Computed values

lithium bismuthate (LiBiO3) in R-3, neutral vacancy on the bismuth sublattice (V(Bi)), relative to the pure elements, supercell of 40 atoms | AM05 (remark: doubtful: it includes the strain energy of another functional's geometry) | defect formation energy: 10.22 eV
Co2ZrSi2 in I4/mmm | DFT-PBEsol | lattice parameter a: 3.702 Å | c lattice constant: 9.587 Å
aluminum (Al) in Fm-3m, neutral hydrogen interstitial (H(i)), relative to the pure elements, supercell of 27 atoms | PBE+D3(BJ) (remark: doubtful: it includes the strain energy of another functional's geometry) | defect formation energy: 0.68 eV
GeSc2Te4 in I-4m2, aluminum incorporated on the germanium sublattice (Al(Ge)), 1-in-5 replacement | PET-OMat-S (machine-learned potential) | substitution energy: -0.19 eV
SrPd2Ge2 in I4/mmm, As substituting for Ge, 10% As | optB88-vdW | D(E) averaged from about 0.4 eV below to about 0.4 eV above EF: 0.537 states/eV per atom
SnSiO4 in Pmn21, (100) surface, 5.9 Å film | DFT-PBE | computed electronic band gap: 1.36 eV
MgCd2SeTe2 in P3m1, (11-20) face, d_slab = 6.8 Å | HSE06@PBE | computed electronic band gap: 2.45 eV
Ni3Ir in Pm-3m | DFT-PBE | bulk modulus B0: 238 GPa
AlBNP in Cm, (010) face, d_slab = 7.7 Å | DFT-PBE (remark: doubtful: it includes the strain energy of another functional's geometry) | surface energy: 0.56 J/m²
tetragonal gamma-lithium aluminate, (001) face, d_slab = 6.3 Å | PET-OMAD-S (machine-learned potential) | surface energy: 1.66 J/m²
molybdenum monocarbide (MoC) in F-43m, (110) face, d_slab = 8.2 Å | DFT-PBE (remark: doubtful: it includes the strain energy of another functional's geometry) | surface energy: 1.81 J/m²
ordered Si0.375Ge0.625 in P-43m, gallium incorporated on the silicon sublattice (Ga(Si)), 8.33% Ga doping | DFT-PBEsol | lattice parameter a: 5.596 Å | mean dopant-site bond length (CN = 4): 2.437 Å | volume change per atom: 0.439 %